DFT results

When orthorhombic ScGa2YN4 [Pmm2, orthorhombic] is calculated with PBEsol, the enthalpy of formation is -1.00 eV per atom.
When monoclinic Ba3Zn2Sn4 [C2/m, monoclinic] is calculated with HSE06, the enthalpy of formation is -0.62 eV per atom.
We ran SevenNet-0+D3(BJ) (machine-learned potential) on HgIn2Se4 [I-4] and found that its enthalpy of formation is -0.46 eV per atom.
When triclinic Sr2BiSbO2S3 [P-1, triclinic] (P-1-type order, 80% pairs of dissimilar atoms) is calculated with r2SCAN, the enthalpy of formation is -1.73 eV per atom.